- Si-terminated PtSi(011) bearing a CN adlayer (axes b < a < c), cell cross-section 1.58 nm^2: r2SCAN+rVV10//rev-vdW-DF2 (remark: not checked against measurements; the surface itself rearranges; at best metastable in rev-vdW-DF2; a forced packing, past saturation; may be far too high, as forms that rebuild the surface were set aside) integral formation energy per adsorbate at 11.4 nm⁻² coverage, vs. CH4(g), NH3(g) and H2(g) 3.59 eV
- atomic hydrogen adsorbed on ruthenium (0001) with fluorine preadsorbed at 9.8 atoms/nm², cell cross-section 1.02 nm^2: rev-vdW-DF2 Bader net charge Q_ads -0.21 e, work function change upon adsorption, ΔΦ 0.02 eV, highest harmonic vibrational frequency of the adsorbate 1097 cm-1
- monoclinic zirconium dioxide (P21/c, No. 14), hydrogen–fluorine defect pair (H_i–F_O), charge 0, at a 3-fold site of O, C1 symmetry, atom: the defect's H, with 3 Zr, 1 F and 3 O as neighbours: r²SCAN on-site IFC along the stiffest principal axis (rest of the lattice fixed) 6.86 eV/Å², on-site force constant along the intermediate principal axis (all other atoms fixed) 6.40 eV/Å², on-site force constant along the softest direction (all other atoms fixed) 2.97 eV/Å², harmonic ZPE(H) − ZPE(D) 64 meV
- 4H-silicon carbide, carbon–phosphorus defect pair (C_i–P_Si), 4H polytype, charge +1, spin 1, on the hexagonal site of Si, about Cs symmetry, nucleus: C with 4 Si at 1.85 to 1.89 Å, 2.73 Å from the atom with the most spin, mean of 2 alike: HSE06 ¹³C Fermi contact term a 15.5 MHz, dipolar part of the ¹³C hyperfine interaction, (A∥ − A_iso)/2 1.97 MHz, ∫(ρ↑ − ρ↓) dV over the atom's Voronoi cell 0.038 electrons, s contribution to the site's PAW-sphere spin magnetisation 0.005 electrons, net p-electron spin within the atom's projector augmented-wave sphere 0.018 electrons
- pseudomorphic Ge on Si(001), Ge atom (bonded to 4 Ge at 2.42 Å; 8.0 Å into the Ge from the interface) in a stack: PBEsol ΔSCF on HSE06 geometries (remark: atoms' shifts narrowly missed their lab check; one small model of the interface) ΔBE(Ge 2p) vs. the mean in the Ge interior 0.00 eV, Ge 2p XPS shift (initial-state part, referenced to the average peak position inside the Ge) 0.00 eV, screening contribution to the Ge 2p binding energy shift relative to the average in the interior of the Ge layer 0.00 eV
- non-resonant production of the fragment ion pair Cu⁺ + O2CH⁻ by electron impact on gaseous Cu(O2CH): r2SCAN-D4//ωB97X-D3(BJ) (remark: not checked against measurements) thermochemical threshold at 0 K 8.39 eV
- gaseous SnH3F, name: fluorotrihydridotin: CCSD(T)//ωB97X-D3(BJ) (remark: not checked against measurements) IE_v 12.04 eV, adiabatic ionization energy (AIE) including structural rearrangement of the cation 9.17 eV, AEA 0.15 eV, vertical photodetachment energy of the anion 1.78 eV
- Si dangling bond (three O back bonds) near the interface of SiO2 with the polar faces of 4H-SiC, 4.6 Å into the amorphous SiO2 from interface 1, the Si face, (0001), of 4H-SiC against SiO2, total charge +1, reaction: Si-H + H on an anion → bare Si + H2: r²SCAN (remark: one path at one site in one model; the bonds that change differ from those named; the same calculation in HSE06 missed its lab check) energy of the initial state relative to the neutral dangling bond alone, H2 in the gas and a hole at the valence edge of 4H-SiC -2.01 eV, energy of the transition state relative to the neutral dangling bond alone, H2 in the gas and a hole at the valence edge of 4H-SiC -0.88 eV, energy of the final state relative to the neutral dangling bond alone, H2 in the gas and a hole at the valence edge of 4H-SiC -1.53 eV
- Al at the coincidence interface of Mo(110) with Ta-terminated WC-type TaN(0001), one solute atom per 1.05 nm², matched at 15:14 surface cells, rotated by 0.4°, TaN strained by 1.4% and -0.7%: RPBE (remark: the same calculation in r2SCAN missed its lab check; an idealized interface, with no sites tried inside the TaN) ΔW_sep per solute atom (Rice-Wang), solute on the Mo fracture surface, negative for embrittlement -0.60 eV
- cubic iron monoaluminide (Pm-3m, No. 221), shear displacement by [001] across the (100) plane: r²SCAN (remark: not checked against measurements) γ_usf with in-plane atomic positions held fixed and relaxation along the plane normal 2448 mJ/m², normalized displacement at the GSFE curve maximum, with atoms relaxed only normal to the fault plane 0.5, peak restoring shear stress from the GSFE curve, normal-only relaxation 28.43 GPa
- cubic BAs (F-43m), Cl on As's site: r²SCAN shortest Cl–B bond length, q = +2 2.21 Å, magnitude of the Cl displacement from its lattice site for defect charge +2 0.06 Å
- gallium(III) arsenide, gallium–arsenic divacancy (v_Ga–v_As), charge -1, spin 1/2, about Cs symmetry, nucleus: As with 4 Ga at 2.45 to 2.47 Å, 2.47 Å from the atom with the most spin: PBEsol on HSE06 geometries (remark: this charge is never the stable one; the isotropic part lacks core polarization; in a test radical the isotropic part was over 25% off the all-electron value) isotropic part of the ⁷⁵As hyperfine interaction 45.4 MHz, ⁷⁵As anisotropic hyperfine constant b (A∥ = a + 2b) 15.4 MHz
- gas-phase dissociative electron attachment e⁻ + MeNH2 → CH2NH2⁻ + H, parent molecule: methylamine: r2SCAN-D4//ωB97X-D3(BJ) (remark: not checked against measurements) thermochemical threshold at 0 K 4.44 eV
- a-InGaO (In:Ga = 1:1), O atom (neighbours Ga at 1.81 Å (which has 4 O), Ga at 1.83 Å (4 O), In at 2.19 Å (6 O); 1.63 Å from the defect) at an O vacancy (charge +2; the missing O was bonded to 1 In and 3 Ga; nearest metals In at 2.0 Å, Ga at 2.3 Å, Ga at 2.5 Å, Ga at 2.6 Å and Ga at 2.9 Å): r²SCAN (remark: not checked against measurements; a learned potential made the glass; without the cell's charged background, about 0.2 eV higher per unit of positive charge; with the core hole its sign may differ) O 1s binding energy shift in the initial-state approximation, relative to the O mean in the pristine film 0.33 eV, initial-state ΔBE(O 1s) vs. the same atom without the defect 0.47 eV
- bare (110) surface of rutile GeO2, reaction Ge* + HCOOH(g) → Ge(HCOO)* + H* (on O) at a top Ge atom (originally bonded to 5 O), 1.43 nm^2 surface supercell: HSE06-D3(BJ)//r2SCAN+rVV10 (remark: not checked against measurements; sensitive to the slab's thickness) ΔE_uptake of the ligand -2.42 eV
- magnesia, hydrogen–nitrogen defect pair (H_i–N_O), charge 0, C3v symmetry, atom: the defect's H, with 1 N and 3 Mg as neighbours: r²SCAN Einstein wavenumber ν̃_E in the stiffest direction with the remaining atoms held fixed 3348 cm-1, second-highest vibrational wavenumber from the single-atom partial Hessian (all other atoms frozen) 1172 cm-1, single-atom vibrational frequency in the softest direction with all other atoms frozen 1168 cm-1
- transition state of the gas-phase ligand exchange Cu(acac)2 + AlH(CH3)2 → CuH(acac) + Al(acac)(CH3)2, doublet path, step 1 of 2; acac: acetylacetonate: ωB97X-D3(BJ) distance between the Cu and O atoms whose bond is broken in the reaction 1.97 Å, Mayer bond order for the copper–oxygen bond that undergoes cleavage in the reaction 0.75, distance between the Al and H atoms whose bond is broken in the reaction 1.67 Å, Mayer bond order for the aluminum–hydrogen bond that undergoes cleavage in the reaction 0.66, copper–hydrogen distance for the bond that the reaction forms 1.88 Å, MBO of the Cu–H bond that forms in the reaction 0.32
- TS for the homogeneous vapor-phase exchange of ligands that converts Al(C2H5)3 and AlH3 into AlH(C2H5)2 and AlH2(C2H5), singlet pathway, elementary step 2 of 2: ωB97X-D3(BJ) aluminum–carbon distance for the bond that the reaction forms 1.99 Å, MBO of the Al–C bond that forms in the reaction 0.91
- orthorhombic ScNiGa2 (Cmcm, No. 63), geometry optimized at the r²SCAN level, axis convention a < c < b: LAK + Boltzmann transport with a constant mean free path (remark: not checked against measurements) orbital magnetoresistance with the field perpendicular to the current (three-axis average, field × mean free path = 100 T nm) 1.1 %, orbital magnetoresistance with the field perpendicular to the current (three-axis average, field × mean free path = 1000 T nm) 25 %, longitudinal orbital MR (three-axis average, field × mean free path = 100 T nm) 0.34 %, longitudinal orbital MR (three-axis average, field × mean free path = 1000 T nm) 8.1 %
- the reaction CO* → C* + O* on Al/Rh-terminated RhAl(110): rev-vdW-DF2 (remark: this method missed its lab check) transition-state energy relative to the adsorbed reactant 2.69 eV, apparent activation energy relative to the gas-phase reactant 0.81 eV
- ZrO2:Al (18.8 cat%) in the monoclinic P21/c phase with compensating V_O on 4.69% of sites, fully relaxed, single Zr26Al6O61 SQS: r2SCAN+rVV10 (remark: not checked against measurements; the polar phase is strongly distorted) energy relative to the polar o-phase (Pca2_1) -66.4 meV per formula unit
- amorphous In-Ga-Zn oxide (In:Ga:Zn = 1:3:2), Zn atom (bonded to 5 O; 3.92 Å from the defect) at an O vacancy holding one H (charge +1; as H on metal; the missing O was bonded to 2 In, 1 Ga and 1 Zn; nearest metals Ga at 1.7 Å, In at 2.1 Å, In at 2.6 Å, Zn at 2.6 Å and Ga at 3.7 Å): r²SCAN (remark: not checked against measurements; a learned potential made the glass; without the cell's charged background, about 0.2 eV higher per unit of positive charge; with the core hole its sign may differ) Zn 1s binding energy shift in the initial-state approximation, relative to the Zn mean in the pristine film -0.67 eV, initial-state ΔBE(Zn 1s) vs. the same atom without the defect 0.01 eV
- polar dissociation of an isolated RuH(CO)3 molecule to Ru(CO)3⁺ and H⁻ by electron impact: CCSD(T)//ωB97X-D3(BJ) (remark: not checked against measurements) thermochemical threshold at 0 K 9.35 eV
- Si3Ge in the P-4m2 structure with 3.12% substitution of Ge by B (3.8×10²⁰ cm⁻³), neutral dopants periodically arranged in the ordered alloy, cell fixed to the undoped r2SCAN one, site point group -42m: r²SCAN (remark: not checked against measurements) average distance from B to its nearest neighbors 2.094 Å, shift of B away from its nominal lattice site 0.00 Å, average nearest-neighbor distance of the replaced atom in the undoped crystal 2.396 Å
- the fcc Cu(001) / 7 N atoms per nm² / fcc Cu(001) junction, listed from the bottom up, close-packed rows parallel: r²SCAN (remark: this method missed its lab check; an idealized interface) separation energy per unit area at the weakest plane 1.86 J/m²
- amorphous InGaZnO4 of low density (5.24 g/cm³), O atom (bonded to 1 In, 1 Ga and 1 Zn; 3.94 Å from the defect) at an O vacancy (charge +2; the missing O was bonded to 1 In and 2 Zn; nearest metals Zn at 2.2 Å, In at 2.4 Å, Zn at 3.0 Å, Ga at 3.1 Å and Ga at 3.2 Å): HSE06 on r2SCAN geometries (remark: such values missed their lab check; a learned potential made the glass) oxygen-17 quadrupolar coupling C_Q 4.44 MHz
- water attack facilitated by H3PO4(aq) on the SiN_x model cluster Si(NH2)F2-N(SiH3)2 with rupture of the Si–N bond, associative attack at 1 molar etchant, with 3 more water molecules included explicitly: r2SCAN-D4/SMD//B3LYP-D4 (remark: this method missed its lab check) ΔG(separated reactants → adduct Int4) at 25 °C -27.5 kJ/mol, G_rel (TS5, H transfer, 25 °C, zero at separated reactants) 7.7 kJ/mol, free energy of intermediate 5 (adduct) at 25 °C with respect to the separated reactants -13.9 kJ/mol, Gibbs free energy of TS6 (Si-N bond cleavage) relative to the separated reactants at 25 °C 6.2 kJ/mol, G_rel of the product complex (25 °C, reference: infinitely separated reactants) -54.8 kJ/mol
- polar orthorhombic (Pca21) Hf0.5Zr0.5O2 with Sm on 6.25% of the cation sites and compensating vacancies on 1.56% of the O sites, fully relaxed, single Hf15Zr15Sm2O63 SQS: HSE06 (remark: not checked against measurements; 4f levels left out) theoretical energy gap (counting any defect levels) 4.9 eV
- α-titanium, gold-vacancy complex (v_Ti–Au_Ti), most stable configuration on the diffusion path: PBEsol local magnetic moment on the solute atom 0.0 μB, defect-induced change in total magnetic moment 0.0 μB
- dissociative attachment process e + ZrOI → I + ZrO⁻ in the gas phase: B2GP-PLYP-D3(BJ)//ωB97X-D3(BJ) (remark: not checked against measurements) thermochemical threshold at 0 K 2.44 eV
- one Re adatom on free-standing monolayer 1H-MoS2 with a 21.8° pentagon-heptagon tilt boundary containing S-S bonds: RPBE on r2SCAN+rVV10 geometries (remark: the same calculation in r2SCAN+rVV10 missed its lab check) energy of the lowest-energy site referenced to the adatom on the pristine sheet -5.76 eV
- TiSi (Pnma), N trapped at a vacancy of Si: r²SCAN (remark: not checked against measurements) log10 of the vacancy-to-host-atom ratio at which half of the nitrogen is trapped at 100 °C -36.1, log10 of the vacancy-to-host-atom ratio at which half of the nitrogen is trapped at 400 °C -20.1, log10 of the vacancy-to-host-atom ratio at which half of the nitrogen is trapped at 800 °C -12.6